At the r²SCAN+rVV10 level, the band of the antisymmetric C-H stretch of CH2 bonded to C and N (the lower in wavenumber of 2 such; one mode per cell) at the reacting site before the step (O)2Hf(NEtMe)2* + H2O → (O)2Hf(NEtMe)(OH)* + HNEtMe (earlier: Hf(NEtMe)4 binds at O-H and loses NEtMe as HNEtMe, then the grafted group loses NEtMe as HNEtMe to another O-H) on a-SiO2 with 4.1 surface OH sites per nm² (1.5 nm² surface cell) (remark: not checked against measurements; one small patch, and a learned potential made the glass) shows an infrared intensity (per cell, field normal to the surface) of 1.0 km/mol.